Computed values

[r²SCAN] monoclinic SnSiO3 [P2/c], (010) surface plane, terminated by Sn2O2 (out of Sn2O6), with 4 O (out of Sn2O6) and 2 Si beneath, from the bulk band edges: electron affinity = 3.07 eV
[r2SCAN with HSE06 band edges] tetragonal Ba3ZnON2 [P4/mmm], Al(Zn): (+1/0) defect level above the top of the valence band = 1.05 eV, (+1/0) defect level below the bottom of the conduction band = 0.24 eV